crystal; symmetry; method; result
Ni1 Pd14 Zn1; Amm2, no. 38; r2SCAN; on-site magnetic moment m_Ni 1.21 μ_B
Zr6NiZn5; Immm; r2SCAN; on-site magnetic moment m_Ni 0.86 μ_B
Ce2 Fe17 N3; R-3m, no. 166; r2SCAN; "on-site magnetic moment m_Ce -0.70 μ_B; on-site magnetic moment m_N 0.05 μ_B"
Cs1 F6 Sr1 Ti1; Imma, no. 74; r2SCAN+U; on-site magnetic moment m_Ti 0.71 μ_B
Ag2 Mn1 Pd5; I4/mmm, no. 139; r2SCAN; on-site magnetic moment m_Mn 4.20 μ_B
I8 Na1 Np1 Sn2; P2/m, no. 10; r2SCAN+U; on-site magnetic moment m_Np 3.86 μ_B
Fe1 Pt8; I4/mmm, no. 139; r2SCAN; on-site magnetic moment m_Fe 3.58 μ_B
Ba2 In1 Pt1 Sr6; Fm-3m, no. 225; r2SCAN; "on-site magnetic moment m_Ba -0.11 μ_B; on-site magnetic moment m_Pt -0.05 μ_B; on-site magnetic moment m_In 0.33 μ_B"
Ba6 Pd2 Zn1; P-31m, no. 162; r2SCAN; on-site magnetic moment m_Zn 0.09 μ_B
Ru1 Te6 Ti3; R-3, no. 148; r2SCAN; "on-site magnetic moment m_Ru 0.18 μ_B; on-site magnetic moment m_Te -0.05 μ_B"
Bi4 Mn6 O19; I23, no. 197; r2SCAN+U; on-site magnetic moment m_Mn 2.58 μ_B
Mg1 Mn1 O4; C2221, no. 20; r2SCAN+U; on-site magnetic moment m_Mn 0.96 μ_B